1. silicon diffusion along the Σ5 (210)[001] symmetric tilt grain boundary in fcc copper: DFT (r2SCAN) (remark: this method missed its lab check) [001] diffusion activation energy, migration plus any defect formation 0.87 eV, [1-20] diffusion activation energy, migration plus any defect formation 1.11 eV, activation energy difference relative to bulk diffusion, along the easiest direction -0.95 eV, segregation-corrected activation energy difference, Qgb + E_seg − Q_bulk (easiest direction) -1.33 eV
2. AlCl3 on β-Si3N4(10-10) with surface coverages of 4.5 NH2/nm² and 4.5 NH/nm², not dissociated, surface concentration 0.76E14 cm-2: r²SCAN+rVV10 (remark: not checked against measurements) adsorption energy E_ads, with ½ E(Al2Cl6) as the adsorbate reference -1.97 eV
3. amorphous SiO2 with a surface OH density of 4.1 nm⁻², loss peak (mostly the antisymmetric Si-O stretch of O bonded to two Si) in the infrared difference spectrum (after less before, reacting groups only, field normal to the surface, 20 cm-1 line width) of the step O-SiHCl2* + H2O → O-SiHCl(OH)* + HCl (earlier: SiHCl3 binds at O-H and loses Cl as HCl), A_cell = 1.5 nm²: r²SCAN+rVV10 (remark: not checked against measurements; one small patch, and a learned potential made the glass; the product may have lower forms) integrated IR intensity of a single line as high as the loss peak, per cell 260 km/mol
4. La2O3(0001) (hexagonal, bare surface), reaction LaCl3* + PEt3(g) → LaCl3(PEt3)* at a top La atom (originally bonded to 6 O), A = 1.20 nm² per surface cell: rev-vdW-DF2//r²SCAN+rVV10 (remark: not checked against measurements; a state may be metastable) ligand-uptake reaction energy -0.50 eV
5. alpha-germanium, substitutional sulfur (SGe), at the measured lattice, charge +2, Td symmetry, atom: the defect's S, with 4 Ge as neighbours: DFT (r2SCAN) largest principal self-force constant with all other atoms frozen 5.44 eV/Å², on-site force constant along the intermediate principal axis (all other atoms fixed) 5.41 eV/Å², on-site IFC (softest axis, other atoms fixed) 5.38 eV/Å²
6. gas-phase reaction HfCpCl3 + cyclo[NHSiH2NHSiH2] → Hf(NHSiH2NHSiH2Cl)CpCl2, second reactant: a molecular model of a silazane ring of two Si; surface modeled: silicon nitride: PW6B95-D3(BJ)//ωB97X-D3(BJ) (remark: not checked against measurements; a structure keeps a stray imaginary mode) enthalpy barrier at 298 K with respect to the free reactants on the singlet potential energy surface -16.2 kJ mol⁻¹
7. gas-phase dissociative ionization e⁻ + Ru(allyl)(CO) → Ru(CO) + allyl⁺ + 2 e⁻: PBE0-D3(BJ)//ωB97X-D3(BJ) (remark: not checked against measurements) 0 K thermochemical threshold energy 11.00 eV
8. clean α-Al2O3(1-102) slab, surface Al atom (bonded to 5 O; 0.4 Å below the surface's top heavy atom; one of 10 alike): PBEsol ΔSCF on r²SCAN+rVV10 geometries (remark: its calibration, in a metal, may not carry over) Al 2p3/2 BE (vs. E_vac, one-point calibration to experiment) 79.35 eV
9. Pt6Si5 (P21/m, #11): optB88-vdW//rev-vdW-DF2 ΔEf -0.60 eV/atom
10. interstitial O in a stack of amorphous SiO2 between Mo(110) electrodes with 1.8 more O per nm², interface 1, 7.3 Å from the electrode's outermost plane, within the amorphous SiO2, 8.9×10¹³ per cm²: DFT (r2SCAN) (remark: one site in one model; includes another atom's leaving its site; only metastable here; includes a wider rearrangement of the stack; a lone defect's would differ; only one void was searched; not checked against measurements) formation energy at the metal gate Fermi level, chemical potential from O2 molecules 0.02 eV
11. 5-layer stack of BN in Ab Bc Ab Ca Ac stacking, site order: bottom to top, uppercase = anion: rev-vdW-DF2 with spin-orbit coupling (remark: not checked against measurements) VBM relative to the vacuum level above (at 0.95 of the way from Γ to K) -6.040 eV, share of the VBM partial charge density in layer 1 from the bottom 0.00 %, share of the VBM partial charge density in layer 2 from the bottom 0.00 %, share of the VBM partial charge density in layer 3 from the bottom 1 %, share of the VBM partial charge density in layer 4 from the bottom 37 %, share of the VBM partial charge density in layer 5 from the bottom 63 %
12. reaction MoCl4(g) + 4/3 NH3(g) → Mo(s) + 2/3 N2(g) + 4 HCl(g): optB88-vdW//rev-vdW-DF2 (remark: this method missed its lab check, putting depositions too far uphill) ΔE_rxn (electronic) 1.83 eV, Gibbs free energy change at 200 °C for gaseous reactants and products each at 1 bar 0.12 eV, Gibbs free energy change at 300 °C for gaseous reactants and products each at 1 bar -0.15 eV, Gibbs free energy change at 400 °C for gaseous reactants and products each at 1 bar -0.43 eV